Simulation summary

Cd(10-10)/1L BiOCl contact; r2SCAN+rVV10; vacuum level shift on adding the 2D layer 0.249 eV
Cd(10-10)/1L MoSi<sub>2</sub>N<sub>4</sub> contact; r2SCAN+rVV10; vacuum level shift on adding the 2D layer -0.351 eV
Zn(10-10)/1L GeS contact; r2SCAN+rVV10; vacuum level shift on adding the 2D layer -0.109 eV
monolayer HfSe2 on Zn(10-10); r2SCAN+rVV10; vacuum level shift on adding the 2D layer 0.576 eV